Simulation summary

formula	symmetry	functional	result
Hf3Fe2Ga4	C2/m	DFT (r2SCAN)	shortest Fe–Ga distance 2.43 Å; shortest Hf–Fe distance 2.81 Å; shortest Hf–Ga distance 2.83 Å
triclinic NpHg2AgO6	P-1	r²SCAN+rVV10	shortest Np–O distance 1.84 Å; shortest Hg–O distance 2.02 Å; shortest Ag–O distance 2.16 Å
LiBiB2O5	C2/c	DFT (r2SCAN)	shortest B–O distance 1.36 Å; shortest Li–O distance 2.03 Å; shortest Bi–O distance 2.21 Å
tetragonal TaK2RbTe4	I-42m	r²SCAN+rVV10	shortest Ta–Te distance 2.63 Å; shortest K–Te distance 3.45 Å; shortest Rb–Te distance 3.58 Å